Compound  Symmetry  Method  Remark  Optical constant k at λ = 193 nm
ClPSe  P2₁/m  r²SCAN+D3(BJ)  doubtful: it relaxed to a cell whose proportions differ from the given one's by over 8%  2.130